crystal & symmetry & system & method & remark & result \\
\hline
YCu$_{4}$(0 0 1) slab & I4/mmm & 8.9 Å film & r2SCAN+D3(BJ)-ATM & - & surface energy 1.47 J/m² \\
NaPSe$_{3}$ & C2/m & - & PBEsol+D3(BJ) & doubtful & hole mass (harmonic mean over directions) 0.744 m_e \\
V$_{3}$PtN(1 0 0) slab & C2/m & 8.8 Å film & PET-OMat-S (machine-learned potential) & - & surface energy 2.53 J/m² \\
NbPd$_{5}$Al & P4/mmm & - & r²SCAN & - & density of states within about 0.4 eV of the Fermi level 0.448 states/eV per atom \\
Sr3Au2Sn2 & C2/m & (001) surface, 22.7 Å film & optPBE-vdW & - & density of states within about 0.2 eV of the Fermi level 0.711 states/eV per atom \\
BaNbRhAs$_{2}$(1 0 0) slab & I$\bar{4}$m2 & 8.2 Å film & WC & doubtful: it includes the strain energy of another functional's geometry & surface energy 1.25 J/m² \\
β-LiSn(0 0 1) slab & - & 17.1 Å film & optPBE-vdW & - & work function 4.09 eV \\
Sc4Sb3Te & Cmmm & - & SG4 & - & density of states within about 0.4 eV of the Fermi level 0.370 states/eV per atom \\
SrNi2Ga2 & I4/mmm & - & HSE & - & density of states within about 0.2 eV of the Fermi level 0.556 states/eV per atom \\
Ta5Nb2Co6 & R-3m & (10-11) surface, 8.4 Å film & r2SCAN+rVV10 & - & density of states within about 0.2 eV of the Fermi level 1.206 states/eV per atom \\
NiGeP$_{3}$ & Cc & - & GGA-PBEsol & - & formation energy -0.28 eV per atom \\
Ag$_{3}$SnSe$_{4}$ & I$\bar{4}$2m & copper atom occupying a silver lattice site (site 2 of 2), 1 in 12 & N12 & - & density of states within about 0.4 eV of the Fermi level 0.550 states/eV per atom \\
Mg$_{2}$Cd$_{4}$Se$_{2}$S$_{3}$Te & Cm & - & r²SCAN & - & formation energy -0.96 eV per atom \\
Ti3Co2Cu3 & P-62m & Pd substituting for Cu, 1 in 9 & r²SCAN & - & substitution energy -0.95 eV \\
Cs$_{2}$SiH$_{2}$F$_{4}$(0 1 0) slab & C2/m & 8.8 Å film & r2SCAN-L & doubtful: it includes the strain energy of another functional's geometry & surface energy 0.43 J/m² \\
La$_{2}$FeAlO$_{6}$ & C2/m & silicon atom occupying an aluminum lattice site, 1 in 4 & r²SCAN & not the ground state & calculated widest gap near the Fermi level 1.133 eV; calculated gap between filled and empty levels 0.000 eV \\